First-principles data

compound & symmetry & system & functional & remark & result & experiment \\
\hline
AgInV2O6 (silver indium vanadium oxide) & P4/mmm, tetragonal & at 4 GPa & GGA-PBEsol & doubtful & maximum local spin moment 0.268 μB & - \\
EuTiO3 & I4/mcm & +2.4% biaxial strain in the (001) plane & LDA & - & maximum local spin moment 6.480 μB; strain energy E_s 13.63 meV/atom; mean in-plane stress σ_∥ (positive = tensile) 7.823 GPa & - \\
CrF3 & R-3c & - & GGA-PBEsol & - & maximum local spin moment 2.373 μB & ordered moment 3 μB (rhombohedral VF3 type, for Cr, neutron diffraction) \\
ReVS2Te2 & P-6m2, hexagonal & - & HSEsol & - & maximum local spin moment 1.190 μB & - \\